1. Pt9Zn2In (P4/mmm), neutral vacancy on the platinum sublattice (site 2 of 4), 24 atoms per supercell: r2SCAN+SOC density of states within about 0.4 eV of the Fermi level 0.717 states/eV per atom
2. YZrCu4Si4 (P4/mmm): DFT-HSE06 density of states within about 0.4 eV of the Fermi level 0.180 states/eV per atom